LAK gives a Ti vacancy in a stack of monoclinic ZrO2(010) between TiN(001) electrodes with 5.5 more O per nm² (in the electrode's outer plane at interface 1, at a site bonded to 5 N + 1 O, 9.2×10¹³ per cm²) (remark: one site in one model; not checked against measurements) a formation energy at the electrode's Fermi level (against hcp Ti) of 3.77 eV.
hybrid DFT (HSE06) predicts that N on O's site in a stack of amorphous Al2O3 between Pt(111) electrodes (1.1 Å from the electrode's outer plane at interface 1, at a site bonded to 2 Al + 1 Pt, 9.9×10¹³ per cm²) (remark: one site in one model; the defect moves or rebonds away from this site; includes a wider rearrangement of the stack; its own relaxation would lower it; run without spin; not checked against measurements) has a ΔE_f at the gate-electrode Fermi level, N₂ and O₂ molecules as references of 3.64 eV.
DFT (PBEsol) predicts that Ti substituting for Al in a stack of amorphous Al₂O₃ sandwiched between TiN(001) electrodes (2.0 Å from the electrode's outer plane at interface 1, at a site bonded to 4 O, 8.6×10¹³ per cm²) (remark: one site in one model; the defect moves or rebonds away from this site; includes a wider rearrangement of the stack; not checked against measurements) has a formation energy at the electrode's Fermi level (against hcp Ti and fcc Al) of 0.06 eV.
LAK predicts that the O vacancy in W(110)/a-HfO₂/W(110) with Δn_O = +6.2 nm⁻² (7.9 Å from the electrode's outer plane at interface 1, in the amorphous HfO2, at a site bonded to 3 Hf, 8.8×10¹³ per cm²) (remark: one site in one model; only metastable here; not checked against measurements) has an E_form (E_F = electrode Fermi level, μ referenced to molecular O₂) of 6.60 eV, a ΔE_scav for O from this site to an interstitial position in the bulk-like part of the electrode (< 0 favourable) of 7.08 eV and a ΔE_seg of O from this site to the nearer interface (negative = favourable) of 2.72 eV.
hybrid DFT (HSE06) predicts that single missing O atom in a stack of monoclinic HfO₂(010) between two TiN(001) electrodes with 3.7 further O atoms per nm² (9.6 Å from the electrode's outer plane at interface 1, in the monoclinic HfO2, at a site bonded to 4 Hf, 9.4×10¹³ per cm²) (remark: one site in one model; includes a wider rearrangement of the stack; not checked against measurements) has an E_form (E_F = electrode Fermi level, μ referenced to molecular O₂) of 6.43 eV, a ΔE_scav for this O taking an inner N site of the electrode, with the N displaced towards or into the interface, negative if favorable of 7.46 eV, a ΔE_scav for O from this site into a N vacancy already present in the electrode (< 0 favourable) of 2.63 eV and a ΔE_seg of O from this site to the nearer interface (negative = favourable) of 4.28 eV.
LAK predicts that interstitial-type H defect in an electrode/dielectric/electrode stack of Mo(110) and amorphous Al₂O₃ (2.7 Å inside the electrode from interface 1, 8.9×10¹³ per cm²) (remark: one site in one model; not checked against measurements) has an E_form (E_F = electrode Fermi level, μ referenced to molecular H₂) of 0.48 eV.
hybrid DFT (HSE06) gives a Ta vacancy in a stack of amorphous HfO2 between TaN(001) electrodes (in the electrode's outer plane at interface 1, at a site bonded to 5 N + 1 O, 8.0×10¹³ per cm²) (remark: one site in one model; a hybrid's energy for a metal is a doubtful reference; not checked against measurements) a formation energy at the electrode's Fermi level (against bcc Ta) of 0.42 eV.
hybrid DFT (HSE06) gives Ta on Al's site in a stack of amorphous Al₂O₃ between TaN(001) electrodes with 4.8 more O per nm² (2.4 Å from the electrode's outer plane at interface 1, at a site bonded to 4 O, 8.0×10¹³ per cm²) (remark: one site in one model; includes a wider rearrangement of the stack; a hybrid's energy for a metal is a doubtful reference; not checked against measurements) a formation energy at the electrode's Fermi level (against bcc Ta and fcc Al) of 1.04 eV.
hybrid DFT (HSE06) predicts that Al on N's site in a stack of amorphous HfO2 and amorphous SiO2 between TiN(001) electrodes with 1.7 more O per nm² (2.3 Å from the electrode's outer plane at interface 1 (with the amorphous HfO2), at a site bonded to 5 Ti, 8.6×10¹³ per cm²) (remark: one site in one model; the defect moves or rebonds away from this site; includes another atom's leaving its site; includes a wider rearrangement of the stack; a hybrid's energy for a metal is a doubtful reference; not checked against measurements) has a formation energy at the electrode's Fermi level (against fcc Al and N2 molecules) of 3.50 eV.
LAK predicts that Al replacing Si in the Mo(110) / a-SiO₂ / Mo(110) stack with 1.8 O atoms per nm² in excess (3.2 Å from the electrode's outer plane at interface 1, in the amorphous SiO2, at a site bonded to 4 O, 8.9×10¹³ per cm²) (remark: one site in one model; includes a wider rearrangement of the stack; not checked against measurements) has a formation energy at the electrode's Fermi level (against fcc Al and Si) of -1.48 eV.
DFT (PBEsol) gives an O vacancy in an m-HfO₂(010) stack contacted on both sides by Mo(110) electrodes (1.6 Å from the electrode's outer plane at interface 1, at a site bonded to 2 Hf + 2 Mo, 9.4×10¹³ per cm²) (remark: one site in one model; not checked against measurements) an E_form (E_F = electrode Fermi level, μ referenced to molecular O₂) of 4.61 eV, a ΔE_scav for O from this site to an interstitial position in the bulk-like part of the electrode (< 0 favourable) of 3.74 eV and a ΔE_seg of O from this site to the nearer interface (negative = favourable) of 0.13 eV.
hybrid DFT (HSE06) gives N on O's site in a stack of amorphous Ta2O5 between TiN(001) electrodes with 5.2 more O per nm² (9.9 Å from the electrode's outer plane at interface 1, in the amorphous Ta2O5, at a site bonded to 2 Ta, 8.6×10¹³ per cm²) (remark: one site in one model; not checked against measurements) a ΔE_f at the gate-electrode Fermi level, N₂ and O₂ molecules as references of 3.95 eV.
LAK gives H on O's site in a stack of amorphous HfO2 between Ru(0001) electrodes (1.0 Å from the electrode's outer plane at interface 1, at a site bonded to 3 Hf + 1 Ru, 10.5×10¹³ per cm²) (remark: one site in one model; the defect moves or rebonds away from this site; not checked against measurements) a ΔE_f at the gate-electrode Fermi level, H₂ and O₂ molecules as references of 3.44 eV.
LAK predicts that an O vacancy in a Ti₃AlC(001)/monoclinic HfO₂(001)/Ti₃AlC(001) stack (4.9 Å from the electrode's outer plane at interface 2, in the monoclinic HfO2, at a site bonded to 3 Hf, 7.5×10¹³ per cm²) (remark: one site in one model; not checked against measurements) has an E_form (E_F = electrode Fermi level, μ referenced to molecular O₂) of 6.74 eV, a ΔE_scav for O from this site to an interstitial position in the bulk-like part of the electrode (< 0 favourable) of 2.89 eV, a ΔE_scav for O from this site into a C vacancy already present in the electrode (< 0 favourable) of 1.58 eV and a ΔE_seg of O from this site to the nearer interface (negative = favourable) of 1.50 eV.
LAK predicts that the O vacancy in W(110)/a-SiO₂/W(110) with Δn_O = +1.8 nm⁻² (7.5 Å from the electrode's outer plane at interface 1, in the amorphous SiO2, at a site bonded to 2 Si, 8.8×10¹³ per cm²) (remark: one site in one model; includes a wider rearrangement of the stack; not checked against measurements) has an E_form (E_F = electrode Fermi level, μ referenced to molecular O₂) of 5.66 eV, a ΔE_scav for O from this site to an interstitial position in the bulk-like part of the electrode (< 0 favourable) of 6.37 eV and a ΔE_seg of O from this site to the nearer interface (negative = favourable) of 1.54 eV.
DFT (r2SCAN) gives substitutional Al on the N site in the TiN(111)/orthorhombic Hf₀.₅Zr₀.₅O₂/TiN(111) stack with 5.6 extra O atoms per nm² (in the electrode's outer plane at interface 1, at a site bonded to 6 Ti, 6.3×10¹³ per cm²) (remark: one site in one model; the defect moves or rebonds away from this site; not checked against measurements) a formation energy at the electrode's Fermi level (against fcc Al and N2 molecules) of 7.07 eV.
hybrid DFT (HSE06) predicts that O vacancy in amorphous HfO₂ stack with Pt(111) electrodes (9.4 Å from the electrode's outer plane at interface 1, in the amorphous HfO2, at a site bonded to 4 Hf, 9.9×10¹³ per cm²) (remark: one site in one model; includes a wider rearrangement of the stack; a lone defect's would differ; run without spin; not checked against measurements) has an E_form (E_F = electrode Fermi level, μ referenced to molecular O₂) of 2.25 eV and a ΔE_scav for O from this site to an interstitial position in the bulk-like part of the electrode (< 0 favourable) of 3.20 eV.
DFT (PBEsol) predicts that Si on Zr's site in a stack of orthorhombic Hf0.5Zr0.5O2 between W(001) electrodes with 6.0 more O per nm² (3.5 Å from the electrode's outer plane at interface 1, in the orthorhombic Hf0.5Zr0.5O2, at a site bonded to 7 O, 7.5×10¹³ per cm²) (remark: one site in one model; the defect moves or rebonds away from this site; includes a wider rearrangement of the stack; not checked against measurements) has a formation energy at the electrode Fermi level, referenced to Si and hcp Zr of 3.65 eV.
DFT (r2SCAN) gives Y replacing Si in the Ru(0001) / a-SiO₂ / Ru(0001) stack with 1.1 O atoms per nm² in excess (2.6 Å from the electrode's outer plane at interface 1, at a site bonded to 4 O, 10.5×10¹³ per cm²) (remark: one site in one model; not checked against measurements) a formation energy at the electrode's Fermi level (against hcp Y and Si) of -1.64 eV.
hybrid DFT (HSE06) gives oxygen vacancy in TiN(001)/a-SiO₂/TiN(001) stack with 1.7 extra O atoms per nm² (1.9 Å from the electrode's outer plane at interface 2, at a site bonded to 1 Si + 1 Ti, 8.6×10¹³ per cm²) (remark: one site in one model; not checked against measurements) an E_form (E_F = electrode Fermi level, μ referenced to molecular O₂) of 4.99 eV, a ΔE_scav for this O taking an inner N site of the electrode, with the N displaced towards or into the interface, negative if favorable of 3.42 eV, a ΔE_scav for O from this site into a N vacancy already present in the electrode (< 0 favourable) of 0.85 eV and a ΔE_seg of O from this site to the nearer interface (negative = favourable) of 0.75 eV.
DFT (r2SCAN) predicts that the H_O substitution in the TaN(001)/amorphous SiO₂/TaN(001) sandwich containing 4.0 extra O per nm² (2.6 Å from the electrode's outer plane at interface 1, at a site bonded to 1 Si + 1 Ta, 8.0×10¹³ per cm²) (remark: one site in one model; not checked against measurements) has a ΔE_f at the gate-electrode Fermi level, H₂ and O₂ molecules as references of 4.84 eV.